[DFT (r2SCAN)] amorphous 2:1:3 indium-gallium-zinc oxide, In atom (bonded to 6 O; to 5 O without the defect; 3.90 Å from the defect) at an O vacancy (charge +2; the missing O was bonded to 3 In and 1 Zn; nearest metals In at 2.3 Å, In at 2.3 Å, In at 2.4 Å, Zn at 2.8 Å and Zn at 3.3 Å) (remark: not checked against measurements; a learned potential made the glass; without the cell's charged background, about 0.2 eV higher per unit of positive charge; with the core hole its sign may differ): initial-state ΔBE(In 1s) vs. the In mean in the defect-free film = -0.15 eV, defect-induced initial-state shift in the In 1s binding energy of the same atom = -0.12 eV
[DFT (r2SCAN)] amorphous In-Zn oxide (In:Zn = 1:1), O atom (bonded to 3 In and 2 Zn; 3.95 Å from the defect) at interstitial H (charge +1; as a hydroxyl; nearest metals In at 2.6 Å, Zn at 2.6 Å, In at 2.6 Å, In at 2.7 Å and In at 3.2 Å) (remark: not checked against measurements; a learned potential made the glass; without the cell's charged background, about 0.2 eV higher per unit of positive charge; with the core hole its sign may differ): initial-state ΔBE(O 1s) vs. the O mean in the defect-free film = -0.10 eV, defect-induced initial-state shift in the O 1s binding energy of the same atom = 0.04 eV
[DFT (r2SCAN)] Ga-Zn-O in the amorphous phase (Ga:Zn at. ratio 1:1), Ga atom (bonded to 4 O; 3.36 Å from the defect) at interstitial H (charge -1; as H on metal; nearest metals Zn at 1.6 Å, Zn at 1.8 Å, Ga at 3.1 Å, Ga at 3.2 Å and Zn at 3.3 Å) (remark: not checked against measurements; a learned potential made the glass; usually not the lowest form at this charge; without the cell's charged background, about 0.2 eV higher per unit of positive charge; with the core hole its sign may differ): initial-state ΔBE(Ga 1s) vs. the Ga mean in the defect-free film = -0.27 eV, defect-induced initial-state shift in the Ga 1s binding energy of the same atom = 0.04 eV
[r²SCAN+rVV10] a 5-atom Mg cluster on bare ZrN(100), lowest flat-lying form: shortest Mg-Mg internuclear distance in the cluster = 3.14 angstrom, shortest distance to a surface N atom = 2.20 angstrom, sum of the Hirshfeld spin moments of the cluster atoms = 0.4 μ_B, cluster adhesion energy referenced to the unrelaxed gas-phase cluster in its supported shape (positive means bound) = 7.80 eV
[one-shot HSE06 on r²SCAN+rVV10 orbitals and geometries] a free-standing (-111) film of 6 cation layers cut from monoclinic (P21/c) ZrO2, with 2 H2O taken up on each face, doped with 1 Ge for Zr per 44 Å² cell, dopants in the second cation layer (remark: not checked against measurements): Ge doping energy ΔE with uptake of GeO2 (rutile) and release of ZrO2 (monoclinic) = 1.011 eV per Ge
[G0W0@ωB97X-D3(BJ)//ωB97X-D3(BJ)] gaseous SiEt(NMe2)2, name: bis(dimethylamido)(ethyl)silicon (remark: not checked against measurements): IE of occupied level 1, numbered from the top with degenerate levels merged = 6.7 eV, IE of occupied level 2, numbered from the top with degenerate levels merged = 8.3 eV, IE of occupied level 3, numbered from the top with degenerate levels merged = 8.5 eV, IE of occupied level 4, numbered from the top with degenerate levels merged = 8.8 eV, IE of occupied level 5, numbered from the top with degenerate levels merged = 9.5 eV, IE of occupied level 6, numbered from the top with degenerate levels merged = 10.8 eV
[LAK on r²SCAN geometries] amorphous 10:1:1 indium-gallium-zinc oxide, O atom (neighbours In at 2.08 Å (which has 5 O), In at 2.19 Å (5 O), In at 2.22 Å (4 O), In at 2.43 Å (5 O); 3.19 Å from the defect) at an O vacancy (charge +1; the missing O was bonded to 2 In and 1 Ga; nearest metals In at 1.8 Å, In at 2.2 Å, Ga at 2.8 Å, In at 3.2 Å and In at 3.5 Å) (remark: not checked against measurements; a learned potential made the glass; it may ionize in a larger cell; this form is never the stable one in HSE06): one-third of the trace of the ¹⁷O hyperfine tensor = -60.9 MHz, principal value of A(¹⁷O) with the smallest magnitude = -46.4 MHz, ¹⁷O hyperfine coupling A_yy (intermediate-magnitude principal value) = -46.6 MHz, ¹⁷O hyperfine principal value (largest in magnitude) = -89.7 MHz
[rev-vdW-DF2 with spin-orbit coupling] bilayer GaS (parallel, AbbA BccB stacking), at -2% biaxial strain, sites lettered from the bottom, anions in capitals (remark: not checked against measurements): valence-band maximum (VBM) energy referenced to the upper vacuum level, at a fraction 0.20 of the path from Γ to K = -6.269 eV, projected weight of the highest-energy valence band state on layer 1 from the bottom = 49 %, projected weight of the highest-energy valence band state on layer 2 from the bottom = 51 %, CBM energy at the M point referenced to the top-surface vacuum level = -4.024 eV, fraction of the CBM probability density in layer 1 from the bottom = 53 %, fraction of the CBM probability density in layer 2 from the bottom = 47 %